Computed values

formula; symmetry; system; theory; remark; result
CdCu2SiSe4; Pmn21, orthorhombic; under uniaxial strain of -1% in the [100] direction; HSE06; -; lowest ω_opt(Γ) (< 0 if imaginary) 43.52 cm⁻¹
V4HfSe10; P-3m1, trigonal; -; PBEsol+SOC; -; theoretical VBM–CBM gap 0.00 eV
Al2In2NP3; Cm; -; PET-OMat-S (machine-learned potential); -; ΔEf -0.33 eV atom⁻¹
stannite SnHgCu2Te4; -; -; PBE0; -; theoretical lowest direct bandgap 1.007 eV
CdHg3TeSe3; Cm; -; r2SCAN; without LO-TO splitting; highest-frequency Γ mode without LO–TO splitting 178 cm⁻¹
Zn4CdTe5; P3m1, trigonal; -2% isotropic strain within the (0001) plane; PET-OMat-S (machine-learned potential); -; "energy difference ΔE with respect to the unstrained lattice 6.724 meV atom⁻¹; mean in-plane stress (negative in compression) -1.795 GPa"
Zn4Se3Te; P3m1, trigonal; -; r2SCAN; -; average volume per atom 24.2 Å3/atom
ZrHfLa2O7; Cm, monoclinic; at 10 gigapascals; PBEsol; without LO-TO splitting; highest-frequency Γ mode without LO–TO splitting 678 cm⁻¹
Pt5Nb; P2/m, monoclinic; -; optPBE-vdW; -; average volume per atom 16.1 Å3/atom
SrIrGe2; R-3m; on the lattice of SrNiGe2; HSE06; -; theoretical VBM–CBM gap 0.00 eV
AlInMg; Imma, orthorhombic; -; AM05; doubtful; N(E) within ~0.2 eV of EF 0.402 states/eV per atom
MgNaAs; F-43m, cubic; -; AM05; -; theoretical lowest direct bandgap 0.891 eV